Calculated properties

## Hf3NbN4 (space group Pmmm)
PBEsol results
E_form: -1.7 eV atom⁻¹